DFT results

| Crystal | Symmetry | System | Method | ΔEf [eV atom⁻¹] |
|---|---|---|---|---|
| MnGeTe3 | C2/m | - | r2SCAN | -0.3 |
| RuIrO5 | Cmc2_1 | - | r2SCAN+rVV10 | -0.9 |
| Sr4N2S | Pnma | - | r2SCAN | -1.2 |
| AlCr4SiS8 | P2_1 | - | r2SCAN+U | -0.9 |
| BaSiBi2 | P-1 | - | r2SCAN | -0.5 |
| Sc2Ta3Ir5 | P-3m1 | - | r2SCAN | -0.6 |
| BaAg3GaSe4 | I222 | - | r2SCAN | -0.8 |
| Ga2GeO5 | P-1 | - | r2SCAN | -2.0 |
| PbCl2-type zirconium diantimonide | - | - | r2SCAN+rVV10 | -0.7 |
| Cd2(SeO3)(SeO4) | Cm | - | r2SCANh | -1.0 |
| Ga5Ge2Bi | P2_1 | - | r2SCAN | 0.1 |
| MnGeBO5 | Pnma | - | r2SCAN+U | -2.1 |
| CaCu5-type YFe5 | - | - | r2SCAN | 0.0 |
| Y3RuSb4 | R-3m | - | r2SCAN+rVV10 | -1.0 |
| Fe6Zn | I4/mmm | - | r2SCAN | 0.0 |
| VCo3Be2 | P-3m1 | - | r2SCAN | -0.2 |
| BaSi6N8 | Imm2 | - | r2SCAN+rVV10 | -1.4 |
| Au3BeAl5 | Imm2 | - | r2SCAN | -0.4 |
| Mn2Be | I4/mcm | - | r2SCAN | -0.1 |
| AuGaZrO4 | C2/c | - | r2SCAN | -2.2 |
| Sc3MgPtP5 | P3m1 | - | r2SCAN+rVV10 | -1.2 |
| Bi2SbSe5 | C2/m | - | r2SCAN+rVV10 | -0.3 |
| KFe2Se3 | Cmcm | - | r2SCAN+rVV10 | -0.8 |
| Ti2GeO3 | Pmc21 | - | r2SCAN+U | -2.6 |
| CuBi3 | P-3 | - | r2SCAN+rVV10 | 0.1 |
| La3GaO6 | Cmc2_1 | - | r2SCAN | -3.3 |
| TiTa2AgZnSn2Ge | Pbcm | - | r2SCAN | -0.2 |
| CdSn2As2 | I4_1/amd | - | r2SCAN+rVV10 | -0.1 |
| Cs3ScI6 | P2_1/c | treated as non-magnetic | r2SCAN+U+rVV10 | -1.6 |
| Mn2Pd | I4/mmm | - | r2SCAN+rVV10 | -0.3 |
| CuMgMo2N3 | Pc | - | r2SCAN | -0.7 |
| GaNbWS5 | P-1 | - | r2SCAN+rVV10 | -1.0 |